When substitutional antimony on the germanium site (Sb_Ge) in Cu₇Ge in Fm3̄m (site fraction 1/4) is calculated with HSE06 hybrid DFT (remark: doubtful), the density of states within about 0.4 eV of the Fermi level is 0.222 states/eV per atom.
We ran HSE06 hybrid DFT on Ag substituting for Ti in Ti2MoSb in P4/mmm (1 in 16) and found that its density of states within about 0.4 eV of the Fermi level is 0.494 states/eV per atom.
When Rh3Ni5 in I-4m2 is calculated with r2SCAN meta-GGA, the density of states within about 0.4 eV of the Fermi level is 1.078 states/eV per atom, the spin polarisation near the Fermi level is -48.64 % and the largest spin moment on one atom is 1.009 μB.
We ran DFT (PBEsol) on neutral oxygen in an interstitial position (Oᵢ) in FeCo₁₄Ge in P4/mmm (periodic cell with 32 atoms) and found that its density of states within about 0.4 eV of the Fermi level is 1.173 states/eV per atom, its spin polarisation near the Fermi level is -41.87 %, its net spin moment of the cell is 45.72 μB and its largest spin moment on one atom is 2.450 μB.
We ran HSE12s on a neutral Au vacancy in Ni4AuGa3 in P4/mmm (32-atom cell) and found that its density of states within about 0.4 eV of the Fermi level is 0.359 states/eV per atom.
When substitutional tungsten on the scandium site (W_Sc) (site 2 of 2) in Sc₄C₂Bi in R3̄m (6.25% W doping) is calculated with vdW-DF-C09, the density of states within about 0.4 eV of the Fermi level is 0.630 states/eV per atom.
We ran rev-vdW-DF2 on substitutional arsenic on the germanium site (As_Ge) (next to 4 Si) in Sn₃Ge₂Si₇ in Cm (site fraction 1/6) and found that its density of states within about 0.4 eV of the Fermi level is 0.207 states/eV per atom.
We ran HSEsol on YZn₂Ga₂ in I4/mmm (remark: doubtful: differences from other cells or methods may come from unequal k-meshes, smearings or other settings) and found that its density of states within about 0.4 eV of the Fermi level is 0.196 states/eV per atom.